Simulation summary

At the PBE0-D3(BJ) level, the gas-phase reaction cyclo[CH2CH2CH2CH2CH2CH2] → cyclo[CH2CH2CH2CH2CHCH] + H2 (remark: not checked against measurements) shows a reaction enthalpy at 298 K of 132.0 kJ/mol and a reaction entropy at 298 K and 1 bar of 142 J/(mol K). At the ωB97M-V//ωB97X-D3(BJ) level, the gas-phase dissociation Pd(allyl)H⁻ → PdH⁻ + allyl (remark: not checked against measurements) shows a dissociation energy at 0 K of 1.87 eV. At the optB88-vdW//r²SCAN+rVV10 level, tricarbonyl(1,3-cyclohexadiene)ruthenium adsorbed on a full inhibitor layer of 3-hexyne (bound by hexyne → C6H9* + ½ H2; 3.2 per nm²) on clean Ru(0001) (1.57 nm² of surface per supercell) (remark: not checked against measurements) shows a molecular adsorption energy (negative if bound) of -0.60 eV. According to HSE06-D3(BJ)//r²SCAN+rVV10, the reaction HfCl* + 3 F* → Hf vacancy + HfF3Cl(g) at a top Hf atom (originally bonded to 6 F) on amorphous HfOF2 (1.39 nm² cell) (remark: not checked against measurements; one site of one small amorphous model) has a desorption energy of the etch product of 2.50 eV.